Simulation summary

- Cu2ZnSnSe2S2 (Pmn21): PBEsol+D3(BJ) (remark: doubtful: it includes the strain energy of another functional's geometry) formation energy referenced to the Pmn21 phases of Cu2ZnSnS4 and Cu2ZnSnSe4 7.117 meV per atom